Simulation summary

Formula; Symmetry; System; Theory; γ_surf [J m⁻²]
Ba4LuYGa2O10; P-1; (001)-oriented surface; r2SCAN; 0.92